[HSE06 hybrid DFT] trigonal Mn2Rh3Ge (P-3m1, No. 164), (11-20) facet, 8.5 Å slab: theoretical Eg = 0.00 eV
[HSEsol] tetragonal Mg2La3Ag (P4/mmm, No. 123), (110) facet, 11.0 Å slab (remark: doubtful: it includes the strain energy of another functional's geometry): surface energy γ = 0.91 J/m^2